Simulation summary

crystal	space group	system	functional	remark	O–Ge distance for the 2 nearest Ge atoms among the neighbors of O and of its initial site [Å]	O–Ge distance for the 3rd nearest Ge atom among the neighbors of O and of its initial site [Å]	4th shortest O···Ge contact distance among Ge atoms adjacent to O or to its initial position [Å]
diamond-cubic Ge	Fd-3m	O on Ge's site, charge -1, 1 unpaired electron, O relaxed off the site, like an interstitial beside a vacancy	HSE06	from a small supercell, whose images affect the defect strongly	1.84	2.91	2.98